Within PBE0-D3(BJ)//ωB97X-D3(BJ), the gas-phase dissociative electron attachment e⁻ + FeCl(CO)3 → FeCl(CO)2⁻ + CO (remark: not checked against measurements; the double hybrid and the other functionals disagree; a ground state's spin is unsure) is found to have a thermochemical threshold energy at 0 K of -1.32 eV.

Within ωB97M-V//ωB97X-D3(BJ), the breakup of a free In(O$_2$CH) molecule into atomic indium and O$_2$CH⁻ on electron capture (remark: not checked against measurements) is found to have a thermochemical threshold energy at 0 K of 1.01 eV.

Within ωB97M-V//ωB97X-D3(BJ), the gas-phase dissociative electron attachment e⁻ + SnH(vinyl) → Sn(vinyl) + H⁻ (remark: not checked against measurements) is found to have a thermochemical threshold energy at 0 K of 1.86 eV.

Within r2SCAN-D4//ωB97X-D3(BJ), gas-phase negative ion formation via e⁻ + NHCl → NH⁻ + Cl (remark: not checked against measurements) is found to have a thermochemical threshold energy at 0 K of 2.47 eV.

Within ωB97M-V//ωB97X-D3(BJ), the gas-phase dissociative electron attachment e⁻ + PdCp(allyl) → Pd(allyl)⁻ (rearranged) + Cp (remark: not checked against measurements) is found to have a thermochemical threshold energy at 0 K of 2.25 eV.

electron ionization of gaseous P(SiH$_3$)$_3$ with neutral loss of P(SiH$_3$)$_2$ to leave SiH$_3$⁺ and 2 free electrons was studied in PBE0-D3(BJ)//ωB97X-D3(BJ) (remark: not checked against measurements), where its thermochemical threshold energy at 0 K equals 11.31 eV.

the gas-phase dissociative ionization e⁻ + MoCl5 → MoCl4⁺ + Cl + 2 e⁻ was studied in PBE0-D3(BJ)//ωB97X-D3(BJ) (remark: not checked against measurements), where its thermochemical threshold energy at 0 K equals 10.66 eV.

Within r2SCAN-D4//ωB97X-D3(BJ), the gas-phase dissociative ionization e⁻ + WO2(OH)(OtBu) → WO2(OH) + OtBu⁺ (rearranged) + 2 e⁻ (remark: not checked against measurements) is found to have a thermochemical threshold energy at 0 K of 10.72 eV.